First-principles data

* CaZrCo4Si4 (C2/m), -2.25% strain along [010], no Poisson relaxation: GGA-PBEsol computed band gap 0.0 eV